Simulation summary

formula, case, method, remark, net Rh deposition per ALD cycle at 200 °C [atoms/nm²], net Rh deposition per ALD cycle at 300 °C [atoms/nm²], net Rh deposition per ALD cycle at 400 °C [atoms/nm²]
plasma-free ALD of Rh metal on Rh(111) with [RhCl(PF3)2]2 and HCOOH, "doses: 10 Pa for 2 s then 100 Pa for 10 s, with 5 s purges", a mean-field microkinetic model on optB88-vdW//rev-vdW-DF2 (worse than guessing on published processes), this model missed its lab check; self-limited growth, 8.0, 7.8, 8.5